PBEsol at r²SCAN's lattice predicts that B on Ga's site next to interstitial H in zinc-blende GaAs (F-43m) (charge -1, C3v symmetry) has a bond length B-H (at the defect, 64-site cell, one k-point) of 1.226 Å.